Computed values

monoclinic (P21/c) HfO2 with Al on 12.5% of the cation sites and compensating vacancies on 3.12% of the O sites, stress-free, one quasi-random Hf28Al4O62 cell by r2SCAN+rVV10 => ECN of Al 5.3, average bond distance of Al to its bonded neighbors 1.923 Å, ECN of Hf 6.5, average bond distance of Hf to its bonded neighbors 2.113 Å, ECN of O 3.3, average bond distance of O to its bonded neighbors 2.086 Å